With GGA-PBEsol, we obtain for the (101) surface of Pb2SSe [P4/nmm] (12.3 Å film) an ionization potential (IP) of 4.6 eV.
With r²SCAN, we obtain for a neutral rhodium monovacancy in AgRhF₅ [#15] (28-site supercell) a density of electronic states g(E) within roughly 0.4 eV on either side of the Fermi level of 0.410 states/eV per atom, a DOS spin polarization near EF of -60.52 %, a total spin magnetic moment of the cell of 3 μ_B and a largest atomic spin magnetic moment of 0.582 μ_B.